Rb2Pd [Fm-3m]
functional: r²SCAN+rVV10
net magnetic moment μ: 0.00 μB/atom

FeMgCaH₆ [F4̄3m]
functional: GGA-PBE
net magnetic moment μ: 0.00 μB/atom

CsVNF3 [R3m]
functional: r²SCAN
net magnetic moment μ: 0.00 μB/atom

RaHgTeS [Cmc21]
functional: r²SCAN
net magnetic moment μ: 0.00 μB/atom

Mo₃Ba₂N₇ [P4̄2₁m]
functional: r²SCAN
remark: the magnetic order is undecided
net magnetic moment μ: 0.08 μB/atom

LaMgCu [P-62m]
functional: r²SCAN
net magnetic moment μ: 0.00 μB/atom

SiI₃ [R3̄]
functional: HSE06+D3
net magnetic moment μ: 0.00 μB/atom

HfNa₂F₆ [C2/c]
functional: r²SCAN
net magnetic moment μ: 0.00 μB/atom

Hf₂PI₂ [R3̄m]
functional: optB86b-vdW
net magnetic moment μ: 0.00 μB/atom

NbOBrCl [C2]
functional: r²SCAN+rVV10
net magnetic moment μ: 0.00 μB/atom

Zr₃CTe [Cmcm]
functional: r²SCAN
net magnetic moment μ: 0.00 μB/atom

Ti₂CaS₄ [P2/m]
functional: r²SCAN+rVV10
remark: the magnetic order is undecided
net magnetic moment μ: 0.25 μB/atom